DFT results

| crystal | symmetry | system | functional | remark | result |
|---|---|---|---|---|---|
| ordered Al0.5Ga0.5N | R-3m | - | r²SCAN+D3(BJ) | doubtful | hole eff. mass (directional harmonic avg.) 0.913 mₑ |
| GaSe | C2/m | two-dimensional structure, 3-layer-thick film | DFT-LDA | - | hole eff. mass (directional harmonic avg.) 1.071 mₑ |
| GaAl4As3Sb2 | R3m | - | DFT-LDA | doubtful: the gap is so narrow that the bands may be inverted | hole eff. mass (directional harmonic avg.) 0.122 mₑ |
| BiSbI6 | R3 | - | GLLB-SC | doubtful | hole eff. mass (directional harmonic avg.) 6.579 mₑ |
| orthorhombic GeS | Pnma | sheet, 2 layers | rev-vdW-DF2 | doubtful | hole eff. mass (directional harmonic avg.) 1.390 mₑ |
| In3GaAlP4As | Cm | - | DFT (r2SCAN) | - | hole eff. mass (directional harmonic avg.) 0.223 mₑ; energy of mixing ΔE_mix (reference states: Ga4AlP4As and In4AlP4As, both in space group Cm) 9.977 meV/atom |
| Cs3Rb3Cl3IBr2 | Cmm2 | - | DFT (PBE) | doubtful | hole eff. mass (directional harmonic avg.) 1.422 mₑ |
| Ca4PSbO | I4mm | - | DFT (PBEsol) | - | hole eff. mass (directional harmonic avg.) 0.325 mₑ; Hill shear modulus 38.28 GPa; E_VRH 93.35 GPa; C11 118.2 GPa; C12 30.30 GPa |